Zr3NbGa2C2 (space group P-3m1) by PET-OMat-S (machine-learned potential) -> E_form -0.72 eV/atom
ordered Ti2In0.5Ga0.5C (space group R-3m) by PET-MAD-S 1.6 (machine-learned potential) -> volume per atom 14.3 Å³ per atom